Computed values

amorphous SiO₂ with 4.1 OH/nm², reaction O-H* + Ru(chd)(CO)3 → O-Ru(CO)3(chd·H)* (Ru(chd)(CO)3 = tricarbonyl(1,3-cyclohexadiene)ruthenium) at a full inhibitor layer of trimethoxy(propyl)silane (bound by Si(nPr)(OMe)3 + H* → SiC5H13O2* + CH4O; 2.8 per nm²), less one molecule per cell,, 1.45 nm² cell, gas at 10 Pa; transition-state theory on rev-vdW-DF2//r²SCAN+rVV10 (remark: not checked against measurements; one patch of a glass that a learned potential made; the slab has a lower form; with estimated vibrations); log10 of the rate constant of the reaction from the adsorbed state in s⁻¹ (250 °C): -4.0
amorphous Si₃N₄, surface groups: 4.3 NH₂/nm² + 4.3 NH/nm², reaction [C2H3O2]* + Ru(dmbd)(CO)3 → [C2H3O2]Ru(dmbd)(CO)2* + CO (Ru(dmbd)(CO)3 = tricarbonyl(2,3-dimethylbutadiene)ruthenium) at a full inhibitor layer of acetic acid (bound by AcOH + NH2* → C2H3O2* + NH3; 4.3 per nm²), less one molecule per cell,, 1.16 nm² cell, gas at 10 Pa; transition-state theory on HSE06-D3(BJ)//r²SCAN+rVV10 (remark: not checked against measurements; an unconfirmed saddle; its edge-sharing tetrahedra may be unusually reactive; one patch of a glass that a learned potential made; the slab has a lower form; with estimated vibrations); log10 of the rate constant of the reaction from the adsorbed state in s⁻¹ (250 °C): -7.2